Computed values

Ba2CdZnO2S2 [P3m1], neutral O vacancy (VO) (next to 1 Cd), 32 atoms per supercell by HSE06 -> largest shift of a host atom 0.425 Å
Pd5Cu4 [I4/mmm], neutral O interstitial (O_i), 27 atoms per supercell by r²SCAN -> largest shift of a host atom 0.313 Å
NaCr5Se8 [C2/m], neutral Se vacancy (site 4 of 4), 28-atom cell by r²SCAN (remark: doubtful: the cells may differ in a second way, such as a distortion that only some of them made, so their differences needn't come from the stated change) -> largest shift of a host atom 1.033 Å
InMnVF6 [P312], neutral O interstitial (O_i), 27 atoms per supercell by r²SCAN -> largest shift of a host atom 2.875 Å
Hg2STe [I-42d], neutral F interstitial, 32-atom cell by GGA-PBEsol -> largest shift of a host atom 0.851 Å
Nb10Ge7 [P-31m], neutral Nb vacancy (site 3 of 3), 34-atom cell by r²SCAN -> largest shift of a host atom 0.359 Å
BaMg6Zn4 [P-6m2], neutral Mg interstitial (Mg_i), 33 atoms per supercell by r²SCAN -> largest shift of a host atom 2.284 Å
iodine [P2/c], neutral I interstitial (I_i), 32 atoms per supercell by rVV10 -> largest shift of a host atom 1.423 Å
CoNiAs [P-62m], neutral H interstitial (H_i), 27 atoms per supercell by r²SCAN -> largest shift of a host atom 0.140 Å
InGa2P3 [C2], neutral In interstitial (In_i), 36 atoms per supercell by r²SCAN -> largest shift of a host atom 2.627 Å
BaMg9Al3 [P-1], neutral Mg interstitial, 26-atom cell by r²SCAN -> largest shift of a host atom 2.062 Å
YCu6Ge2 [P4/mmm], neutral H interstitial (H_i), 36 atoms per supercell by r²SCAN -> largest shift of a host atom 0.092 Å
VNi6In [P4/mmm], neutral N interstitial, 32-atom cell by r²SCAN -> largest shift of a host atom 0.168 Å
Nb2CN [P3m1], neutral H interstitial (H_i), 32 atoms per supercell by r²SCAN -> largest shift of a host atom 0.186 Å
Ag9Al2Sn [P4/mmm], neutral C interstitial (C_i), 24 atoms per supercell by r²SCAN -> largest shift of a host atom 0.280 Å
SnGeSiO6 [P312], neutral Li interstitial (Li_i), 27 atoms per supercell by r²SCAN -> largest shift of a host atom 0.127 Å
InAl2N3 [Imm2], neutral N vacancy (VN) (next to 2 Al), 54 atoms per supercell by r²SCAN -> largest shift of a host atom 0.190 Å
ZrTiFe2 [P4/mmm], neutral Zr vacancy (VZr), 32 atoms per supercell by r²SCAN -> largest shift of a host atom 0.204 Å
Hf6NbC7 [R-3m], neutral O interstitial (O_i), 42 atoms per supercell by r²SCAN -> largest shift of a host atom 0.200 Å
Mg3Cd3STe5 [P3m1], neutral Cd interstitial (Cd_i), 48 atoms per supercell by r²SCAN -> largest shift of a host atom 0.861 Å
Na2AgP [Cmcm], neutral H interstitial, 32-atom cell by r²SCAN -> largest shift of a host atom 0.243 Å
IrIn2BiO8 [Cmmm], neutral O interstitial (O_i), 24 atoms per supercell by r²SCAN (remark: not the ground state) -> largest shift of a host atom 0.683 Å
TeAsI [C2/m], neutral Li interstitial (Li_i), 36 atoms per supercell by r2SCAN+D3(BJ) -> largest shift of a host atom 0.117 Å
TaWMo5 [I4mm], neutral Mo vacancy (VMo) (site 5 of 5), 35 atoms per supercell by r²SCAN -> largest shift of a host atom 0.059 Å